DFT results

We ran r2SCAN meta-GGA on orthorhombic Ti$_5$PtO$_{12}$ (P2$_1$2$_1$2) and found that its bulk modulus is 232 GPa. When tetragonal Fe$_4$CaP$_2$ (P4$_2$/mnm) is calculated with r2SCAN meta-GGA, the largest atom-resolved magnetic moment is 2.72 μ_B, the μ$_{0M}$ is 1.25 T, the absolute value of the spin polarization at E$_F$ is 0.00 % and the energy change from FM to the most stable non-FM ordering is 12 meV per magnetic atom.